Calculated properties

Compound, Symmetry, Method, Computed energy gap [eV]
Ti2VAu, P4/mmm, PBEsol+DMFT, 0.0